HgSe (#87)
functional: HSE06
calculated smallest direct gap: 2.08 eV
experiment: HgSe (F-43m): band gap = 0.0 eV (zero-gap material)

ErPtSb (#216)
functional: PBE
enthalpy of formation: -1.21 eV atom⁻¹